| Formula | Symmetry | System | Functional | Remark | Highest zone-center phonon frequency [cm⁻¹] |
|---|---|---|---|---|---|
| Zr2Co2FeNi | C2/m | keeping the Zr2Co2NiPd lattice | SevenNet-0 (machine-learned potential) | without LO-TO splitting | 236 |
| Li2MgSnSe4 | P2/m | - | DFT-r2SCAN | without LO-TO splitting | 307 |
| Ir2Si | P-62m | - | PET-OMat-S (machine-learned potential) | without LO-TO splitting | 443 |
| Sn3TaC | Pm-3m | - | DFT-PBEsol | without LO-TO splitting | 396 |
| SrCa2S3 | P-3m1 | - | DFT-PBEsol | without LO-TO splitting | 307 |
| Zr2CrAu | Fm-3m | - | HSE12s | doubtful: a missing or small moment may come from starting with too little spin, or none; without LO-TO splitting | 196 |
| MgCdGe2As4 | I-4 | +2% uniaxial strain along [100] | DFT-PBEsol | without LO-TO splitting | 289 |
| pyrochlore Sc2Si2O7 | - | (111)-plane biaxial strain: -3% | r2SCAN+D3(BJ)-ATM | without LO-TO splitting | 982 |